Relaxed structures from a DFT study of Ga on Si's site near the interface of Si3N4 on the polar faces of Al0.25Ga0.75N

They can include metastable forms and reference structures, such as a clean host or a free molecule. Learned potentials proposed many of the starting structures, and made any amorphous part.

A periodic cell (Al40Ga111H42N292Si99, net moment 1 μB), relaxed in HSE06:
584
Lattice="11.0371 11.4701 0 -11.9201 11.4701 0 -0.3003 -0.2072 23.7841" pbc="T T T"
H -4.184 10.322 0.022
H 7.242 10.368 0.038
N -1.728 12.677 0.47
N 9.757 12.673 0.498
N -0.426 18.109 0.521
N 0.029 6.619 0.556
N -2.315 4.409 0.69
N -2.773 15.885 0.659
N -5.84 16.512 0.749
N -0.915 9.685 0.827
N -7.175 11.065 0.784
N 4.316 11.122 0.829
N -4.938 13.453 0.802
N 6.547 13.466 0.817
N -8.098 14.176 0.848
N 3.375 14.22 0.849
N 0.288 15.007 0.836
N 5.643 16.515 0.776
N 1.673 20.374 0.85
N -1.364 21.157 0.832
N 0.741 3.514 0.858
N -3.176 7.379 0.926
N -6.24 8.045 0.923
N 5.234 8.06 0.907
N 2.123 8.909 0.851
N -3.626 18.853 0.92
N 3.092 5.806 0.962
N -4.01 10.424 1.009
N 7.462 10.437 1.02
N -10.287 11.884 0.971
N 1.194 11.9 0.957
N 2.646 17.29 0.965
Ga -3.186 13.972 1.237
Ga -1.341 7.862 1.339
Al -2.229 10.974 1.316
Al 9.246 10.975 1.328
Ga 8.301 13.975 1.258
Ga -1.793 19.336 1.334
Al 0.403 1.673 1.378
Ga -0.535 4.869 1.408
Al 4.755 6.28 1.446
Ga 1.783 7.056 1.375
Al 0.838 10.201 1.424
Ga -5.385 11.746 1.426
Ga -8.559 12.354 1.45
Al -0.045 13.158 1.353
Ga -6.24 14.669 1.39
Ga 5.24 14.679 1.405
Ga -0.996 16.352 1.385
Ga -4.099 17.054 1.434
Ga 1.327 18.527 1.369
Al 0.39 21.66 1.432
Ga 2.572 4.094 1.462
Ga -3.648 5.582 1.452
Ga -4.495 8.636 1.549
Ga 6.98 8.643 1.542
Ga -7.586 9.324 1.508
Ga 3.897 9.351 1.498
Ga 6.105 11.769 1.466
Ga 2.911 12.398 1.454
Ga 2.116 15.585 1.47
Al 4.311 17.747 1.463
N -2.252 10.941 3.234
N 9.225 10.939 3.243
N -3.132 13.989 3.248
N 0.357 1.755 3.288
N -2.688 2.52 3.264
N -0.518 4.848 3.318
N -1.378 7.846 3.297
N 0.86 10.084 3.33
N -0.089 13.233 3.271
N -0.968 16.323 3.301
N -1.823 19.315 3.293
N 0.416 21.546 3.337
N 2.573 4.056 3.407
N -3.655 5.553 3.374
N 4.824 6.335 3.367
N 1.731 7.118 3.371
N -7.586 9.321 3.43
N 3.896 9.331 3.423
N -5.395 11.677 3.373
N 6.088 11.687 3.401
N -8.427 12.423 3.392
N 3.046 12.44 3.396
N -6.262 14.797 3.351
N 5.216 14.801 3.364
N 2.123 15.535 3.413
N -4.1 17.021 3.358
N 4.378 17.804 3.381
N 1.282 18.586 3.369
N -4.533 8.618 3.456
N 6.945 8.62 3.45
Al 3.04 5.832 3.915
Ga -0.933 9.653 3.93
Ga -10.234 11.915 3.924
Ga 1.24 11.925 3.92
Ga -1.826 12.717 3.939
Ga 9.654 12.714 3.949
Ga -4.925 13.487 3.923
Ga 6.555 13.497 3.941
Ga -2.725 15.76 3.947
Al 2.592 17.307 3.924
Ga -1.377 21.118 3.935
Ga 0.802 3.522 3.969
Ga -2.279 4.292 3.958
Ga -0.035 6.611 3.993
Ga -3.149 7.347 3.981
Al -6.265 8.082 4.021
Al 5.214 8.084 4.011
Al 2.138 8.859 3.995
Ga -4.025 10.439 3.971
Ga 7.454 10.437 3.977
Ga -7.133 11.143 4.04
Ga 4.34 11.153 4.04
Ga -8.017 14.227 3.986
Ga 3.456 14.239 3.995
Ga 0.351 14.997 3.964
Al -5.835 16.53 3.968
Al 5.643 16.533 3.98
Ga -0.482 18.08 3.991
Ga -3.594 18.814 3.973
Al 1.693 20.324 4.002
N 3.001 5.842 5.842
N -1.381 1.227 5.899
N 0.776 3.543 5.92
N -2.227 4.302 5.904
N -5.372 5.047 5.864
N -0.031 6.559 5.941
N -3.143 7.363 5.916
N -6.284 8.13 5.898
N 5.195 8.129 5.889
N -9.313 8.851 5.902
N 2.166 8.853 5.895
N -0.941 9.653 5.88
N -4.053 10.456 5.923
N 7.426 10.455 5.925
N -10.224 11.929 5.895
N 1.252 11.933 5.892
N -1.822 12.697 5.893
N -4.93 13.428 5.898
N 6.547 13.435 5.909
N -8.022 14.219 5.928
N 3.453 14.226 5.935
N 0.331 15.015 5.919
N -2.668 15.769 5.897
N -5.81 16.511 5.852
N 2.557 17.316 5.851
N -0.473 18.027 5.941
N -3.582 18.828 5.908
N -1.384 21.119 5.884
N -7.106 11.128 5.989
N 4.369 11.133 5.988
Ga -2.715 2.501 6.515
Ga 2.571 4.05 6.515
Al -0.495 4.801 6.519
Ga -3.605 5.561 6.499
Ga -6.706 6.322 6.518
Ga 4.777 6.317 6.504
Al 1.724 7.093 6.483
Ga -1.365 7.876 6.53
Ga -4.501 8.647 6.507
Ga 6.981 8.643 6.498
Al -7.583 9.364 6.526
Al 3.897 9.365 6.516
Ga -10.646 10.144 6.549
Ga 0.833 10.147 6.544
Ga -2.265 10.917 6.544
Ga 9.214 10.915 6.544
Al -5.369 11.684 6.532
Al 6.109 11.685 6.529
Ga -3.157 13.968 6.511
Ga -6.249 14.728 6.529
Ga 5.227 14.734 6.537
Ga 2.125 15.524 6.522
Al -0.938 16.27 6.523
Ga -4.045 17.026 6.493
Al 1.28 18.564 6.493
Ga -1.806 19.341 6.533
Ga 0.387 1.736 6.555
Ga -8.464 12.433 6.562
Ga 3.011 12.438 6.562
Ga -0.056 13.208 6.557
N -0.486 4.785 8.411
N -3.649 5.555 8.433
N 1.73 7.089 8.371
N 6.959 8.622 8.438
N -7.553 9.328 8.416
N 3.931 9.326 8.404
N -5.377 11.685 8.437
N 6.104 11.686 8.432
N -0.924 16.255 8.419
N -4.086 17.018 8.428
N 1.289 18.563 8.382
N 0.421 1.697 8.522
N -2.717 2.503 8.454
N 2.614 4.001 8.475
N -6.65 6.316 8.476
N 4.835 6.307 8.461
N -1.371 7.911 8.47
N -4.53 8.627 8.451
N -10.629 10.187 8.518
N 0.852 10.186 8.515
N -2.261 10.91 8.496
N 9.218 10.912 8.493
N -8.492 12.467 8.523
N 2.986 12.47 8.523
N -0.018 13.165 8.528
N -3.155 13.967 8.454
N -6.282 14.75 8.487
N 5.193 14.756 8.492
N 2.172 15.477 8.482
N -1.807 19.376 8.473
Ga -2.277 4.311 9.025
Ga -0.04 6.598 9.008
Ga -3.161 7.361 9.015
Al -6.252 8.089 9.03
Al 5.236 8.082 9.004
Ga -2.715 15.776 9.03
Al -5.805 16.498 9.044
Ga -0.474 18.067 9.024
Ga -3.599 18.822 9.012
Ga -1.386 1.234 9.101
Ga 0.844 3.512 9.121
Al -5.369 5.035 9.05
Ga 3.03 5.808 9.072
Ga -9.321 8.855 9.109
Ga 2.162 8.851 9.093
Ga -4.046 10.408 9.088
Ga 7.434 10.404 9.079
Ga -7.162 11.132 9.066
Ga 4.319 11.133 9.051
Ga -1.824 12.7 9.109
Ga -4.932 13.466 9.089
Ga 6.545 13.47 9.086
Al -8.017 14.223 9.095
Al 3.46 14.227 9.101
Ga 0.407 14.98 9.131
Ga 2.583 17.283 9.09
Ga -0.91 9.689 9.191
Al -10.198 11.92 9.16
Al 1.284 11.916 9.165
Ga -1.355 21.16 9.188
N -2.282 4.315 10.947
N -5.346 5.003 10.943
N -0.026 6.631 10.927
N -3.132 7.382 10.923
N -6.262 8.085 10.917
N 5.238 8.073 10.882
N -5.778 16.464 10.939
N -0.447 18.1 10.947
N -3.562 18.837 10.919
N -1.406 1.294 11.04
N 2.976 5.829 11.016
N 7.441 10.405 11.041
N -7.205 11.046 11.007
N 4.28 11.045 10.988
N -8.01 14.229 10.995
N 3.469 14.231 10.999
N -2.713 15.773 10.954
N 2.53 17.307 11.036
N 0.817 3.49 11.117
N -9.296 8.804 11.077
N 2.197 8.789 11.057
N -4.04 10.41 11.052
N -10.231 11.916 11.078
N 1.261 11.905 11.089
N -1.837 12.753 11.052
N -4.87 13.448 11.062
N 6.605 13.453 11.056
N 0.388 14.954 11.129
N -0.903 9.745 11.212
N -1.356 21.219 11.205
Ga -0.51 4.861 11.523
Ga 4.795 6.275 11.534
Ga -0.94 16.325 11.528
Al 0.357 1.699 11.634
Al -2.683 2.579 11.567
Ga -3.614 5.622 11.579
Ga -6.691 6.273 11.555
Al 1.664 7.05 11.627
Ga -1.375 7.893 11.602
Ga -4.49 8.595 11.565
Ga 7 8.584 11.553
Al -7.548 9.264 11.599
Al 3.956 9.256 11.555
Ga -5.448 11.638 11.597
Ga 6.036 11.637 11.575
Al -0.073 13.162 11.648
Al -3.117 14.037 11.576
Ga -6.243 14.693 11.612
Ga 5.235 14.701 11.62
Ga -4.046 17.08 11.588
Ga -1.809 19.36 11.595
Ga 9.142 11.026 11.743
Ga -8.446 12.432 11.704
Ga 3.048 12.428 11.699
Al 1.236 18.538 11.675
Ga 2.6 4.047 11.758
Ga -2.332 11.014 11.755
Ga 2.171 15.522 11.778
Ga -10.532 10.116 11.864
Ga 0.973 10.095 11.869
H 0.238 1.47 13.211
H -0.172 12.947 13.228
H -8.261 12.581 13.281
H 3.278 12.588 13.279
N -2.509 2.953 13.37
N 5.013 6.104 13.43
N 7.01 8.255 13.435
N -5.812 11.517 13.434
N 5.68 11.519 13.41
N -2.934 14.389 13.381
N -0.685 5.201 13.451
N -3.403 5.772 13.494
N -6.468 6.112 13.453
N 1.383 7.107 13.489
N -1.487 7.81 13.495
N -4.498 8.282 13.454
N 4.123 8.694 13.469
N -1.098 16.65 13.46
N -3.817 17.215 13.507
N 0.96 18.625 13.546
N -1.909 19.262 13.482
N 2.926 4.243 13.639
N -7.42 8.695 13.554
N -6.347 14.61 13.746
N 5.141 14.628 13.726
N 2.513 15.75 13.656
N -9.904 9.838 13.817
N 1.655 9.758 13.817
N -2.879 11.45 13.81
N 8.611 11.496 13.782
H -0.027 4.526 13.871
Si -2.324 4.572 13.921
H -7.215 9.629 13.942
H 4.279 9.631 13.87
H 6.109 14.893 13.937
Si -2.739 16.009 13.933
H -0.434 15.981 13.875
Si -3.083 7.413 14.011
Si -5.99 7.621 14.04
Si 5.52 7.609 14.043
H -5.384 14.893 13.956
Si -3.5 18.867 14.002
Si -0.215 6.835 14.116
Si -0.642 18.296 14.113
Si 2.475 8.236 14.19
Si -7.393 16.112 14.16
Si 4.108 16.133 14.211
H 0.399 2.607 14.286
H 9.343 11.003 14.344
H 0.043 14.073 14.306
Si 1.941 19.822 14.312
H -2.144 10.944 14.355
Si 5.202 12.852 14.438
Si -4.507 11.193 14.487
Si 6.992 11.228 14.455
Si -6.26 12.845 14.479
Si -3.034 13.173 14.57
Si 8.427 13.212 14.556
N 0.515 3.354 14.977
N 0.141 14.815 15.01
Si 2.127 3.874 15.108
Si 0.975 10.48 15.147
Si -10.561 10.622 15.116
N 6.847 12.888 15.132
Si 1.743 15.37 15.121
N -4.616 12.862 15.156
N 1.154 12.168 15.417
N -10.361 12.292 15.4
N -0.755 10.579 15.522
N -1.228 22.146 15.532
N -2.288 4.313 15.587
N -2.69 15.731 15.596
N 3.101 7.602 15.706
N -3.023 7.862 15.72
N 2.932 14.212 15.705
N -3.41 19.353 15.696
N -1.383 1.831 15.785
N -5.794 7.661 15.752
N 5.773 7.705 15.758
N -4.898 10.188 15.784
N 6.676 10.238 15.775
N -7.241 11.994 15.776
N 4.277 11.993 15.761
N -1.765 13.249 15.766
N -8.599 14.284 15.79
N 4.585 4.957 15.87
N -0.405 6.8 15.876
N 4.246 16.321 15.944
N -0.827 18.245 15.865
Si -0.878 3.456 16.02
N -8.678 8.046 16.003
Si -1.27 14.878 16.026
Si -0.076 0.826 16.145
Si -0.489 12.196 16.124
Si 2.625 12.645 16.15
H -2.461 5.098 16.199
N 1.829 5.205 16.209
Si -8.868 12.692 16.172
H -2.853 16.514 16.215
N 1.493 16.719 16.247
Si -4.452 8.601 16.291
Si 7.104 8.645 16.272
Si 3.283 6.016 16.404
Si -7.113 7.94 16.739
Si 4.443 8.025 16.744
N 1.291 9.76 16.712
N -10.193 10.026 16.75
Si 5.356 10.935 16.735
Si -2.102 19.048 16.747
Si -1.687 7.59 16.766
Si -6.215 10.882 16.765
Si 4.082 14.835 16.838
H 5.97 13.568 16.932
H -5.615 13.673 16.937
Si -7.514 15.015 16.897
Si 0.437 5.746 17.036
Si 0.037 17.207 17.002
Si -0.322 10.106 17.142
Si 2.981 16.878 17.052
Si -0.804 21.679 17.15
N 4.353 9.626 17.274
Si -8.973 9.164 17.445
N -7.245 9.59 17.359
N -0.446 4.204 17.471
N -0.85 15.674 17.459
N 5.245 13.87 17.587
N -6.339 13.95 17.601
H -4.678 6.087 17.692
H -5.14 17.529 17.667
N -1.214 8.908 17.836
N -9.313 12.814 17.818
N 2.178 12.809 17.809
N -1.611 20.386 17.785
N -0.128 0.326 17.869
N 3.968 6.698 17.887
Ga 2.599 9.436 17.904
N -0.52 11.72 17.862
N -2.55 17.899 17.935
N 3.595 18.187 17.948
N -2.081 6.425 17.951
N -4.412 8.795 18.003
N 7.144 8.837 17.989
N -5.106 11.623 18.017
N 6.421 11.649 18.045
H 1.461 12.161 18.118
N 3.039 15.485 18.056
N 3.398 4.063 18.186
H -9.921 12.091 18.172
H -3.151 13.574 18.439
N 0.129 18.205 18.439
N 0.603 6.761 18.471
H 8.298 13.573 18.515
Si -3.56 6.004 18.648
Si -4.034 17.469 18.638
Si -4.124 10.391 18.728
Si 7.399 10.418 18.73
Si 2.213 14.214 18.798
Si -1.471 3.888 18.898
N -2.259 13.664 18.916
Si -9.274 14.158 18.858
Si -1.877 15.354 18.88
N -1.849 2.203 18.993
Si -6.068 12.757 18.985
Si 5.471 12.807 19.012
Si 3.918 5.414 19.133
N -3.172 4.427 19.181
Si -0.914 6.517 19.239
N -9.384 8.835 19.18
N -3.6 15.892 19.167
Si -1.39 17.979 19.225
Si -1.096 0.699 19.29
N 9.002 10.694 19.347
Si -1.537 12.147 19.252
N -2.508 10.69 19.354
Si 6.497 8.209 19.509
Si -1.373 9.307 19.544
Si -1.825 20.765 19.479
Si -4.979 8.141 19.564
N 2.116 8.803 19.578
Si 3.812 17.771 19.668
N 1.245 2.957 19.848
N -6.971 11.382 19.796
N 4.512 11.507 19.818
N 0.812 14.502 19.8
Si 1.131 18.729 19.776
N -0.605 4.959 19.932
Si 1.613 7.188 19.892
N -6.55 16.201 19.939
N -1.031 16.442 19.924
N 4.899 8.4 20.029
N -8.127 13.713 20.032
N 3.298 13.83 20.039
N 4.958 16.41 20.034
N 2.447 5.674 20.099
N -3.984 6.874 20.098
N -6.59 7.941 20.11
N 2.099 17.336 20.119
N -4.516 18.357 20.074
N -1.575 7.767 20.199
N -4.843 9.77 20.168
N 6.706 9.824 20.189
N 5.911 13.993 20.24
Si -4.85 15.464 20.24
N -2.085 19.244 20.154
Si -4.408 4.087 20.3
N -5.49 13.851 20.253
Si -9.779 10.036 20.429
N -9.809 11.755 20.381
N 1.676 11.79 20.423
N -0.486 21.334 20.446
Si 1.034 4.582 20.471
Si 0.645 16.129 20.457
Si -6.702 9.739 20.646
N -0.087 9.899 20.608
Si 4.413 14.884 20.634
Si 4.784 9.972 20.711
Si 1.672 10.071 20.679
Si -8.175 12.138 20.679
Si 3.296 12.266 20.703
Si -6.99 14.698 20.686
Si 1.112 1.559 20.944
Si 0.666 13.093 20.914
N -0.501 0.914 21.029
H -0.464 10.749 21.04
N -0.953 12.436 20.989
H -0.845 22.142 20.967
Si -2.794 7.37 21.331
Si -3.29 18.849 21.307
H -0.331 19.692 21.325
H 0.174 8.173 21.402
N 0.209 18.829 21.378
N 0.692 7.296 21.467
N -8.346 9.88 21.519
N 3.158 10.015 21.679
Si -4.225 10.09 21.77
Si 7.284 10.122 21.797
N -4.151 4.338 22.04
N -3.556 11.74 22.028
N 7.95 11.762 22.046
N -4.61 15.784 21.986
N 0.723 4.785 22.191
N -1.957 6.019 22.234
N -3.294 8.739 22.179
N 8.168 8.734 22.199
N 0.291 16.31 22.171
N -2.424 17.502 22.196
H 5.405 6.11 22.325
N -5.957 10.138 22.254
N 5.572 10.31 22.285
H -4.369 12.3 22.299
N -7.395 15.057 22.305
N 4.037 15.187 22.287
Si -1.666 1.254 22.401
N 1.652 2.269 22.424
N -1.392 3.02 22.404
H -5.992 6.185 22.413
H 7.143 12.291 22.39
N -7.871 12.38 22.351
N 3.646 12.503 22.367
Si -2.128 12.731 22.371
N 1.205 13.803 22.398
N -1.841 14.51 22.379
Si -0.195 6.201 22.527
Si -0.654 17.716 22.479
Si -2.541 4.398 22.7
Si -3.002 15.874 22.664
Si -7.432 10.804 22.82
Si -6.178 16.218 22.778
Si 5.314 16.258 22.806
Si 0.347 3.32 22.922
Si 4.081 10.936 22.882
Si -8.517 13.852 22.917
Si 2.959 13.95 22.912
Si -0.104 14.835 22.897
H 1.902 8.691 23.616
H -1.257 9.459 23.589
H 1.444 20.161 23.614
H -1.706 20.935 23.595
H -3.531 7.333 23.701
H -6.51 7.889 23.688
H 4.957 7.899 23.672
H -3.974 18.821 23.695
